Simulation summary

ordered CuGa0.5Al1.5 (space group P-4m2) by hybrid DFT (HSE06) => min. optical phonon freq. at Γ (imag. as negative) 130.7 cm-1
As2 Y3 (space group R-3m) by DFT-PBEsol => min. optical phonon freq. at Γ (imag. as negative) 79.15 cm-1
Sc2SbBi (space group P63/mmc), at 2 GPa by hybrid DFT (HSE06) => min. optical phonon freq. at Γ (imag. as negative) 60.51 cm-1
Ag1 Cl5 Li4 (space group R3m), in the unit cell of Li4AgBr5 by DFT-PBEsol => min. optical phonon freq. at Γ (imag. as negative) 27.54 cm-1, average high-frequency dielectric constant 2.585, orientationally averaged refractive index in the long-wavelength limit 1.608, birefringence (n_e − n_o) -0.022